First-principles data

crystal  space group  system  method  remark  result
zincblende InSb  F4̄3m  vanadium incorporated on the indium sublattice  DD-RSH-CAM  a charge may not be stable; this method missed its lab check  highest stable charge 0.00 e; lowest stable charge -1 e
the gas-phase reaction Ru(cyclo[CHCHCHCHN])(EtCp) + Si(CH3)(OSiH3)3 → Ru(cyclo[CHCHCHCHN])(CH3) + Si(OSiH3)3(cyclo[C(CH2CH3)CHCHCHCH])  -  second reactant: a molecular model of a methyl; surface modeled: a low-k organosilicate  PBE0-D3(BJ)//ωB97X-D3(BJ)  not checked against measurements  transition-state enthalpy at 298 K (relative to the separated reactants, singlet path, step 2 of 2) 294.6 kJ/mol
ZrSiO₄  I4₁/amd  Vac_O–Al_Si, lowest formation energy configuration for each q  DD-r2SCAN  the supercell may bias an open shell's anisotropy; not checked against measurements  lowest principal value of the elastic dipole (positive if it expands the crystal) (charge 0) 0.3 eV; middle principal value of the elastic dipole (positive if it expands the crystal) (charge 0) 1.0 eV; highest principal value of the elastic dipole (positive if it expands the crystal) (charge 0) 7.5 eV
SiH₂Cl* dissociation to SiHCl* and H* on C54-phase TiSi₂(131) with mixed Si/Ti termination (indexed with a < b < c)  -  -  rev-vdW-DF2  not checked against measurements  reaction energy (each species adsorbed separately) -0.27 eV